Compound, Space group, Case, Theory, Remark, Result
the reaction MoCp(CO)2(NO)* → MoCp(CO)2* + NO* on Mo(110) precovered with 1.1 (Cp) per nm², -, 1.75 nm² cell, optB88-vdW//rev-vdW-DF2, "the same calculation in rev-vdW-DF2 missed its lab check on clean surfaces' barriers; only an estimate, as no saddle converged", ETS − E(gas-phase reactant) -5.51 eV
180° domain wall on the (010) plane of Pca2_1 HfO2, -, "-2% biaxial strain ⊥ polar axis, tetragonal motif kept, polar layers shifted half a cell", LDA on r2SCAN+rVV10 geometries, not checked against measurements, "σDW 431.6 mJ/m²; wall-migration barrier for the entire wall advancing one step, each O staying in its own cation tetrahedron 109.0 mJ/m²"
gas-phase dissociative electron attachment e⁻ + MoCl4(OEt) → MoCl3(OEt)⁻ + Cl, -, -, r2SCAN-D4//ωB97X-D3(BJ), not checked against measurements, thermochemical reaction threshold ΔE(0 K) 0.48 eV
clean TiN(100), -, "ordered monolayer of the phosphonic acid C4H11O3P (R-PO(OH)2 → RPO3* + H2, R = butyl), grafting density 3.74 molecules/nm², 1 per simulation cell", rev-vdW-DF2, not checked against measurements, "reaction energy per molecule relative to the uncoated surface and gas-phase molecules (negative = favorable) -2.95 eV; areal reaction energy ΔE/A (uncoated surface and gas as reference, ΔE < 0 favorable) -11.0 eV/nm²; φ (uncoated substrate) 3.20 eV"
rhodium, Fm-3m, "Si randomly substituted for Rh, 2.9 defects per 100 lattice sites, static lattice, directionally averaged", LDA + Kubo-Greenwood on PBEsol geometries, not checked against measurements, electrical resistivity in the T → 0 limit 10.3 micro-ohm cm; specific residual resistivity of the defects ρ0/c 3.6 μΩ cm per % of sites
isolated neutral Na–Ge atom pair, -, "zero of energy at infinitely separated atoms, lowest electronic state obtained", scalar-relativistic PBE0, not checked against measurements, pair potential V(r) at r = 1 Å 56.61 eV; pair potential V(r) at r = 1.1 Å 36.56 eV; pair potential V(r) at r = 1.2 Å 24.48 eV; pair potential V(r) at r = 1.3 Å 16.90 eV; pair potential V(r) at r = 1.4 Å 11.85 eV; pair potential V(r) at r = 1.5 Å 8.330 eV
"aqueous conversion of [Cu(C4H4O6)(H2O)2]⁻ (roughly seesaw, singlet, ligand bound by 2 alcohol OH, protonated at coordinated alcohol O ×2) to [Cu(C4H4O6)(H2O)]⁻ (T-shaped, singlet, ligand bound by 1 alcohol OH and 1 carboxyl O, protonated at alcohol O and coordinated alcohol O)", -, "balanced by liquid water; ligand, in any protonation state: L-tartrate", PBE0-D3(BJ)/SMD//B3LYP-D4 with no outer waters, not checked against measurements, ΔG° at 25 °C -6.6 kJ mol⁻¹
"aqueous conversion of [Ga(C4H4O6)(H2O)4]⁺ (octahedral, singlet, ligand bound by 1 alcohol O and 1 carboxyl O, protonated at alcohol O and carboxyl O) to [Ga(C4H4O6)(H2O)3]⁺ (octahedral, singlet, ligand bound by 1 alcohol OH and 2 carboxyl O, protonated at alcohol O and coordinated alcohol O)", -, "balanced by liquid water; ligand, in any protonation state: L-tartrate", r2SCAN-D4/SMD//B3LYP-D4 with no outer waters, not checked against measurements, ΔG° at 25 °C 6.1 kJ mol⁻¹
"wurtzite GaN alloyed with Mg and Si at 16.7% and 16.7% of the cation sites, respectively", -, "(0001) layer biaxially strained by 0%, one Ga32Mg8Si8N48 quasirandom cell, no configurational averaging", r2SCAN+rVV10, -, effective coordination number of N 3.7; average bond length of N 1.904 Å
amorphous SiO2 with 4.1 OH per nm², -, "reaction O-H* + HfCp(NMe2)3 → O-Hf(C5H5)(NMe2)2* + HNMe2 (HfCp(NMe2)3 = (cyclopentadienyl)tris(dimethylamido)hafnium) at a full inhibitor layer of butyl(dimethylamino)dimethylsilane (bound by SiMe2(nBu)(NMe2) + H* → SiC6H15* + C2H7N; 2.1 per nm²), less one molecule per cell,, 1.45 nm² cell", HSE06-D3(BJ)//r2SCAN+rVV10, not checked against measurements; an unconfirmed saddle; one patch of a glass that a learned potential made; the slab has a lower form, "ETS relative to the separated reactants -0.95 eV; activation barrier from the adsorbed state 0.15 eV; change in transition-state energy due to the inhibitor (inhibited − uninhibited, most favorable site on each) 0.72 eV"
gas-phase dissociation P2 → P + P, -, parent molecule: diphosphorus, PBE0-D3(BJ)//ωB97X-D3(BJ), not checked against measurements, D_0 4.80 eV
gas-phase DEA channel MnI(CO)2 + e⁻ → MnI(CO)⁻ + CO, -, -, ωB97M-V//ωB97X-D3(BJ), not checked against measurements; spin-contaminated, thermochemical reaction threshold ΔE(0 K) -0.59 eV